Simulation summary

[r²SCAN] Bi₂Ti₄P [I4/mcm, No. 140]: shear modulus = 53.8 GPa, Young's modulus E = 135 GPa, ν = 0.25, mass density = 7.98 g/cm³, hydrostatic bulk modulus = 90.0 GPa, universal anisotropic index = 0.04
[r²SCAN] Fe₃TaTi₂ [P4/mmm, No. 123]: shear modulus = 86.4 GPa, Young's modulus E = 220 GPa, ν = 0.28, mass density = 9.09 g/cm³, hydrostatic bulk modulus = 164 GPa, universal anisotropic index = 0.15
[r²SCAN] GaFe₂CrN [C2/m, No. 12]: shear modulus = 81.3 GPa, Young's modulus E = 204 GPa, ν = 0.26, mass density = 7.08 g/cm³, hydrostatic bulk modulus = 139 GPa, universal anisotropic index = 0.24
[r²SCAN] Zr₃ScC₂Te₂ [P3m1, No. 156]: shear modulus = 91.4 GPa, Young's modulus E = 223 GPa, ν = 0.22, mass density = 6.82 g/cm³, hydrostatic bulk modulus = 132 GPa, universal anisotropic index = 0.05